Calculations on cubic Fe3GaB (space group Pm-3m, cubic) (nonmagnetic calculation) with DFT (PBEsol) yield a lattice constant a of 3.741 Å, a density of 7.866 g/cm³ and a mean distance to the nearest neighbour of 2.026 Å. Calculations on rhombohedral Y4Fe9Ge5 (space group R3m, rhombohedral) with DFT (PBE) yield a lattice constant a of 5.220 Å and a lattice constant c of 35.72 Å. With DFT (PBE), we obtain for orthorhombic HfTiZr2S8 (space group C222, orthorhombic) a lattice constant a of 7.091 Å, a lattice constant b of 11.11 Å, a lattice constant c of 7.094 Å, a density of 3.954 g/cm³ and a mean distance to the nearest neighbour of 2.477 Å. With PBE+D3(BJ), we obtain for monoclinic ZrPtS4 (space group P2/m, monoclinic) a lattice constant a of 5.625 Å, a lattice constant b of 3.609 Å, a lattice constant c of 5.825 Å, a density of 5.829 g/cm³, a mean distance to the nearest neighbour of 2.449 Å and a β of the conventional cell of 92.94 °. With DFT (LDA), we obtain for monoclinic HfVNb2N4 (space group P2/m, monoclinic) (-1.6% (100) biaxial strain) a lattice constant a of 5.327 Å, a lattice constant b of 3.009 Å, a lattice constant c of 5.240 Å, a density of 9.845 g/cm³, a mean distance to the nearest neighbour of 2.121 Å and a shortest distance from Hf to its first shell of neighbours of 2.152 Å. With rev-vdW-DF2, we obtain for rhombohedral Ge2BiSbTe5 (space group R3m, rhombohedral) a lattice constant a of 4.262 Å, a lattice constant c of 53.68 Å, a density of 6.572 g/cm³ and a mean distance to the nearest neighbour of 2.975 Å. With DFT (PBEsol), we obtain for WRu3O8 (space group C2/m) (-1.5% biaxial strain in the (010) plane) a lattice constant a of 9.338 Å, a lattice constant b of 5.794 Å, a lattice constant c of 4.667 Å, a density of 8.089 g/cm³, a mean distance to the nearest neighbour of 1.937 Å and a shortest distance from O to its first shell of neighbours of 1.926 Å. With DFT (PBE), we obtain for monoclinic TaNbS5 (space group Pm, monoclinic) a lattice constant a of 4.911 Å, a lattice constant b of 4.763 Å, a lattice constant c of 7.804 Å, a density of 4.159 g/cm³, a mean distance to the nearest neighbour of 2.390 Å and a β of the conventional cell of 108.3 °.